According to HSE06 hybrid DFT, N_O in a-InGaZnO4 (cooling rate 3 K/ps) (at an O site originally bonded to Ga at 1.85 Å, Zn at 1.97 Å, Zn at 2.14 Å, In at 2.21 Å) (remark: a learned potential made the glass; not checked against measurements, and a related check on crystals missed; a single hole may be bound too weakly; one site in one model; includes a lasting rearrangement of the glass) has an effective correlation energy U of 0.19 eV.
At the rev-vdW-DF2 level, I in place of one Ru atom 4.6 Å below the Ru(10-10) surface shows a height of I above the clean surface's top atoms of -4.55 Å, a displacement of I from the lattice site of 0.05 Å, a distance from I to the nearest Ru of 2.72 Å, a Bader charge of I of 0.12 e and a largest displacement of a host atom of 0.14 Å.
At the transition-state theory on optB88-vdW//r2SCAN+rVV10 level, the reaction HBpin → B(pin)* + H* (HBpin = pinacolborane) on clean (110) surface of tungsten (1.13 nm² cell, gas at 10 Pa) (remark: r2SCAN+rVV10 missed its lab check on sticking probabilities; assumes that the H is carried off) shows a log10 of the net rate per site in s⁻¹, ignoring competing reactions (150 °C) of 4.4, a log10 of the net rate per site in s⁻¹, ignoring competing reactions (250 °C) of 4.3, a log10 of the net rate per site in s⁻¹, ignoring competing reactions (350 °C) of 4.3 and a log10 of the net rate per site in s⁻¹, ignoring competing reactions (450 °C) of 4.2.
At the binary-encounter-Bethe (BEB) theory on Hartree-Fock orbitals with an ωB97M-V threshold level, gaseous N2F2 (name: difluorodiazene) (remark: not checked against measurements) shows a total electron-impact ionization cross section at 200 eV of 4.40 Å², a total electron-impact ionization cross section at 500 eV of 2.93 Å² and a total electron-impact ionization cross section at 1000 eV of 1.87 Å².
At the RPBE ΔSCF on r2SCAN+rVV10 geometries level, a surface Ni atom (bonded to H, 6 Al and 4 Ni, and to Si of the adsorbate; level with the adsorbate-free surface's top heavy atom; one of 2 alike) beside intact adsorbed SiH4 on clean NiAl(110) (coverage 1.08 per nm²) (remark: its lab check passed, but had no case like this; partly dissociated, with a bond stretched by over 18%) shows a core-level Ni 2p3/2 binding energy (from the Fermi level, calibrated to one measured line) of 853.35 eV and a core-level Ni 2p3/2 binding-energy shift (relative to the substrate's own line) of 0.47 eV.
At the HSE06 hybrid DFT level, charge-compensated Mo-doped polar orthorhombic HfO2 (Pca2_1) with Mo on 12.5% and vacancies on 6.25% of the cation sites (stress-free, one quasi-random Hf26Mo4O64 cell, single domain, axis 1 the long one and 3 along the polarization as counted from fluorite) (remark: not checked against measurements; functionals disagree widely) shows a piezoelectric constant e33 of -1.05 C/m².
According to r2SCAN+rVV10, Rh_3 cluster on the clean GaN(10-10) surface (lowest flat-lying form) has a shortest Rh-Rh distance within the cluster of 2.50 Å, a shortest distance to a surface N atom of 1.99 Å, a net Bader charge on the cluster of 0.03 e, a net Hirshfeld spin moment on the cluster of 1.1 μB and an adhesion energy against the free cluster frozen in this shape (positive if bound) of 7.86 eV.
According to PBEsol on rescaled r2SCAN geometries, NiSi (Pnma) (remark: not checked against measurements) has a bulk ballistic conductance per area at 300 K (along [010]) of 0.577 ×10¹⁵ S/m².